Simulation summary

LiBeSb (F-43m), (331) surface
functional: r²SCAN
surface formation energy: 0.81 J/m²

Sc2VMoC4 (#187)
functional: r²SCAN
remark: the magnetic order is undecided
largest atomic magnetic moment: 0.06 μB
J_s: 0.01 T
magnitude of the spin polarisation of the Fermi-level density of states: 7 %
energy of the lowest non-ferromagnetic order relative to the ferromagnetic state: -1 meV per magnetic atom

SiP3H (#146)
functional: r²SCAN
static ε_r: 9.9

ilmenite-type ZnTiO3
functional: r2SCANh
static ε_r: 23.5
lab value: static permittivity 21 (ceramic, at microwave frequency)